With HSE, we obtain for a nearest-neighbor V(As)–H(i) pair in GaAs (N↑ − N↓ equivalent to 0 μB at q = +2 and 1 μB at q = +1, higher-lying local minimum at q = +1) (remark: one charge is never the lowest (negative U); one vibration describes it poorly; such barriers missed their lab check, and real ones can be far lower) a classical capture barrier from the configuration-coordinate curves (electron capture at charge +2) of 0.14 eV, a Marcus capture barrier (electron capture at charge +2) of 0.00 eV, a classical capture barrier from the configuration-coordinate curves (hole capture at charge +1) of 0.04 eV and a Marcus capture barrier (hole capture at charge +1) of 0.05 eV.
Calculations on a nearest-neighbor Hf(Al)–H(i) pair in α-Al2O3 (N↑ − N↓ equivalent to 1 μB at q = -1 and 0 μB at q = -2, higher-lying local minimum at q = -1) with HSE (remark: such barriers missed their lab check, and real ones can be far lower) yield a classical capture barrier from the configuration-coordinate curves (electron capture at charge -1) of 0.07 eV and a Marcus capture barrier (electron capture at charge -1) of 0.04 eV.